Computed values

crystal & case & method & remark & result \\
\hline
amorphous Si$_{3}$N$_{4}$ with 4.3 NH$_{2}$ and 4.3 NH per 100 Å² of surface & reaction [C2H3O2]* + HfCl4 → Cl* + [C2H3O2]HfCl3 at a full inhibitor layer of acetic acid (bound by AcOH + NH2* → C2H3O2* + NH3; 4.3 per nm²), 1.16 nm² supercell & r²SCAN+rVV10 & one patch of a glass that a learned potential made; the slab has a lower form & r‡(Hf–O) for the reacting atoms 2.21 Å; r‡(Cl–Si) for the reacting atoms 2.19 Å; r‡(Hf–Cl) for the reacting atoms 2.72 Å; r‡(O–Si) for the reacting atoms 2.42 Å \\
AlCl on clean Cu(111) & 1.14 intact molecules per nm² & vdW-DF2 & the same calculation in r2SCAN+rVV10 missed its lab check & binding energy to the surface (negative if bound) -1.37 eV \\